GGA-PBE run on Ge3SSeTe in P3m1, #156, (11-20) facet, 9.9 Å film finished: CBM depth below vacuum = 4.11 eV